DFT results

crystal; symmetry; functional; result
Ir2Ge5; C2/c; r²SCAN; "R at λ = 450 nm 47 %; R at λ = 550 nm 44 %; R at λ = 633 nm 46 %; R at λ = 650 nm 46 %"
monoclinic Sn8Au2Pt; C2/m, #12; r²SCAN; C46 4.2 GPa
LiMgAuSn; F-43m; r²SCAN; bulk modulus B0 71 GPa
cubic GaNiZrLi; F-43m, #216; r²SCAN; "Ga 4p electron count per atom (filled states) 2.9; DOS-weighted average of E − E_VBM over occupied Ga 4p states -1.95 eV"